| Crystal | Space group | Method | Result |
|---|---|---|---|
| LaZrTa3O11 | C2 | r2SCAN | zz component of the Zr electric-field-gradient tensor in its principal axis system -9.26 ×10²¹ V/m²; EFG asymmetry (Zr) 0.80; absolute value of the nuclear quadrupole coupling constant of zirconium 39.4 MHz; highest nuclear quadrupole resonance frequency of zirconium 10.8 MHz |
| Li2Cu2NpTe4 | C2/m | r2SCAN+rVV10 | zz component of the Li electric-field-gradient tensor in its principal axis system 0.08 ×10²¹ V/m²; EFG asymmetry (Li) 0.01; absolute value of the nuclear quadrupole coupling constant of lithium 0.076 MHz; highest nuclear quadrupole resonance frequency of lithium 0.038 MHz; zz component of the Cu electric-field-gradient tensor in its principal axis system -0.67 ×10²¹ V/m²; EFG asymmetry (Cu) 0.94 |
| Y3Zr3NiTe2 | P-62m | r2SCAN | zz component of the Ni electric-field-gradient tensor in its principal axis system 2.45 ×10²¹ V/m²; EFG asymmetry (Ni) 0.00; absolute value of the nuclear quadrupole coupling constant of nickel 9.61 MHz; highest nuclear quadrupole resonance frequency of nickel 4.80 MHz; zz component of the Te electric-field-gradient tensor in its principal axis system -11.7 ×10²¹ V/m²; EFG asymmetry (Te) 0.00 |
| ordered Cs1.5Na0.5WO4 | P-3m1 | r2SCAN | zz component of the Na electric-field-gradient tensor in its principal axis system -0.37 ×10²¹ V/m²; EFG asymmetry (Na) 0.00; absolute value of the nuclear quadrupole coupling constant of sodium 0.935 MHz; highest nuclear quadrupole resonance frequency of sodium 0.468 MHz; zz component of the W electric-field-gradient tensor in its principal axis system -5.62 ×10²¹ V/m²; EFG asymmetry (W) 0.00 |
| NaGa3O2F6 | P-3m1 | r2SCAN | zz component of the F electric-field-gradient tensor in its principal axis system -7.99 ×10²¹ V/m²; EFG asymmetry (F) 0.62 |
| Nb2Mn3Co | P63/mmc | r2SCAN | zz component of the Nb electric-field-gradient tensor in its principal axis system 0.99 ×10²¹ V/m²; EFG asymmetry (Nb) 0.49; absolute value of the nuclear quadrupole coupling constant of niobium 7.68 MHz; highest nuclear quadrupole resonance frequency of niobium 1.25 MHz; zz component of the Mn electric-field-gradient tensor in its principal axis system -1.47 ×10²¹ V/m²; EFG asymmetry (Mn) 0.65 |
| RbNaHfCl6 | P-31c | r2SCAN+rVV10 | zz component of the Rb electric-field-gradient tensor in its principal axis system -1.03 ×10²¹ V/m²; EFG asymmetry (Rb) 0.00; absolute value of the nuclear quadrupole coupling constant of rubidium 3.31 MHz; highest nuclear quadrupole resonance frequency of rubidium 1.66 MHz; zz component of the Na electric-field-gradient tensor in its principal axis system 0.22 ×10²¹ V/m²; EFG asymmetry (Na) 0.00 |
| Sn2Nb2O7 pyrochlore | - | r2SCAN | zz component of the Sn electric-field-gradient tensor in its principal axis system -24.2 ×10²¹ V/m²; EFG asymmetry (Sn) 0.00; zz component of the Nb electric-field-gradient tensor in its principal axis system 0.46 ×10²¹ V/m²; EFG asymmetry (Nb) 0.00; absolute value of the nuclear quadrupole coupling constant of niobium 3.54 MHz; highest nuclear quadrupole resonance frequency of niobium 0.591 MHz |
| Ca2Ag3ZnAl4 | P-4m2 | r2SCAN | zz component of the Ca electric-field-gradient tensor in its principal axis system 1.15 ×10²¹ V/m²; EFG asymmetry (Ca) 0.13; absolute value of the nuclear quadrupole coupling constant of calcium 1.13 MHz; highest nuclear quadrupole resonance frequency of calcium 0.242 MHz; zz component of the Zn electric-field-gradient tensor in its principal axis system -1.18 ×10²¹ V/m²; EFG asymmetry (Zn) 0.00 |
| Sm7VO4Se8 | Pbam | r2SCAN | zz component of the V electric-field-gradient tensor in its principal axis system 10.4 ×10²¹ V/m²; EFG asymmetry (V) 0.38; absolute value of the nuclear quadrupole coupling constant of vanadium 13.0 MHz; highest nuclear quadrupole resonance frequency of vanadium 2.75 MHz |
| V6SnAs | Pm-3 | r2SCAN | zz component of the V electric-field-gradient tensor in its principal axis system 1.28 ×10²¹ V/m²; EFG asymmetry (V) 0.09; absolute value of the nuclear quadrupole coupling constant of vanadium 1.60 MHz; highest nuclear quadrupole resonance frequency of vanadium 0.343 MHz; zz component of the Sn electric-field-gradient tensor in its principal axis system 0.00 ×10²¹ V/m²; zz component of the As electric-field-gradient tensor in its principal axis system 0.00 ×10²¹ V/m² |
| HfGa3 | Pm-3m | r2SCAN | zz component of the Hf electric-field-gradient tensor in its principal axis system 0.00 ×10²¹ V/m²; zz component of the Ga electric-field-gradient tensor in its principal axis system 7.85 ×10²¹ V/m²; EFG asymmetry (Ga) 0.00; absolute value of the nuclear quadrupole coupling constant of gallium 32.5 MHz; highest nuclear quadrupole resonance frequency of gallium 16.2 MHz |